GGA-PBE run on L12 AuCu₃ [Pm3̄m] finished: ρ = 11.92 g/cc, decomposition energy ΔEd (compound minus competing phases) = -15 meV atom⁻¹, atomization energy per atom = 3.45 eV per atom, density of states at the Fermi level = 0.28 per eV per atom